Si(100)-(2×1), with one H on each dimer atom, reaction Si-H* + SiH3(NSi2H6) → Si-NSi2H6* + SiH4 (ligand's swap with surface hydrogen), 1.18 nm² cell | r²SCAN+rVV10 | difference in surface-normal dipole per cell, reacted surface without any gaseous product minus the step's starting surface (positive towards the vacuum) 0.05 e Å